CaAlSiN3 (P21), electrons; r2SCAN + spin-orbit coupling; Seebeck coefficient at 600 K (doping 1e+18 per cm³) -612 μV/K; Seebeck coefficient at 600 K (doping 1e+19 per cm³) -414 μV/K; Seebeck coefficient at 600 K (doping 1e+20 per cm³) -222 μV/K; Seebeck coefficient at 600 K (doping 1e+21 per cm³) -75 μV/K
rock-salt HfC (Fm-3m); r2SCAN; rms displacement along one axis at 0 K (Hf) 0.025 Å; rms displacement along one axis at 0 K (C) 0.051 Å